Calculated properties

Task: estimate the rev-vdW-DF2 result for a 5-layer stack of InSe in AbbA BccB AbbA CaaC AbbA stacking (atomic planes listed from the bottom, A/B/C for anions and a/b/c for cations) (remark: not checked against measurements).
Answer: a (fixed at the monolayer value) 4.035 angstrom, electrostatic potential of the top vacuum region relative to the bottom one -2.2 mV and out-of-plane 2D polarization (positive upward) -0.019 pC/m